Simulation summary

At the TM level, TaW3N4 in C2 (remark: doubtful: it includes the strain energy of another functional's geometry) shows a WN–TaN mixing energy (I41md endmembers as reference) of -6.087 meV per atom.